Simulation summary

Calculations on a ferroelectric Pca2_1 Hf0.5Zr0.5O2(001) film sandwiched between Hf-terminated HfN(111) electrodes under short-circuit conditions (8 cation planes thick, ordered alloy, rock-salt HfN strained to fit the film, abrupt single-domain model, polarization counted from cubic fluorite, at the interface that the polarization points away from) with r²SCAN+rVV10 (remark: not checked against measurements; the electrode is strained by up to 5.3%; the film became distorted at an interface) yield a density of atomic contacts across the interface between film-side Zr and electrode-side Hf of 11.4 per nm², a shortest Zr(film)–Hf(electrode) distance of 3.09 Å and an interatomic distance averaged over Zr(film)···Hf(electrode) contacts of 3.46 Å.